Computed values

NbYO4 [P2/c]
functional: revPBE
remark: doubtful: it includes the strain energy of another functional's geometry
E_f: -3.01 eV atom⁻¹

Nb3Ta2HfN6 [Pm], Zr substitutional on Nb (ZrNb) (site 1 of 3), site fraction 1/6
functional: DFT-r2SCAN
unit cell dimension a: 3.007 Å
unit-cell edge length b: 5.565 Å
unit-cell edge length c: 7.950 Å
mean distance between the dopant and its 6 nearest neighbours: 2.272 Å
relative change in volume per atom: 1.000 %

NbTaLi2O6 [R3], Ti substitutional on Ta (TiTa), site fraction 1/4
functional: DFT (LDA)
maximum spin magnetic moment on a single atom: 0.126 μB

MoWTa2P4 [Cm], As substitutional on P (AsP) (next to 2 Mo and 4 Ta), doped with 8.33% arsenic
functional: DFT-r2SCAN
density of states within about 0.4 eV of the Fermi energy: 0.399 states/eV per atom

Cu2InGaO4 [P-3m1], Zn substituting for Cu, 1 in 8
functional: DFT-PBE
unit cell dimension a: 3.199 Å
unit-cell edge length c: 11.69 Å
mean distance between the dopant and its 2 nearest neighbours: 1.911 Å
relative change in volume per atom: 1.255 %

YLaGeI2 [R3m]
functional: DFT (LDA)
remark: without LO-TO splitting
top zone-centre optical mode: 205 cm⁻¹

PbHfSi4N8 [P1]
functional: HSEsol
remark: doubtful: it includes the strain energy of another functional's geometry
enthalpy of mixing ΔH_mix from the Cc end members PbSi2N4 and HfSi2N4: 31.16 meV per atom

D03 Ta3W [Fm-3m]
functional: DFT-PBE
bulk modulus K: 222 GPa

RuMo [P-6m2], (11-20) slab, 4.1 Å thick layer
functional: DFT-PBEsol
E_vac − E_F: 4.15 eV

wurtzite MgTe, (10-10) slab, 8.0 Å thick layer
functional: PW91
E_vac − E_CBM: 3.40 eV

Al3P2As [Cm]
functional: DFT-PBE
remark: doubtful
conduction-band effective mass: 0.33 m_e

MgCa [R-3m], (11-20) slab, 11.1 Å thick layer
functional: DFT-PBE
mean NN distance: 3.374 Å
slab thickness d between the centres of the outermost atoms: 9.434 Å
minimum interatomic distance: 3.265 Å

Ti3W3Al2C4 [P-3m1]
functional: PET-OMat-S (machine-learned potential)
bulk modulus K: 186 GPa

ordered Cs0.5K0.5Br [R-3m], (11-20) slab, 9.9 Å thick layer
functional: DFT-PBE
mean NN distance: 3.328 Å
slab thickness d between the centres of the outermost atoms: 7.613 Å
minimum interatomic distance: 3.205 Å

δ-WN [P-6m2], (11-20) surface, 7.2 Å film
functional: DFT-PBE
specific surface energy: 1.76 J m⁻²

MoW2Si6 [C2/m], (100) slab, 15.7 Å thick layer
functional: PET-MAD-S 1.6 (machine-learned potential)
specific surface energy: 2.16 J m⁻²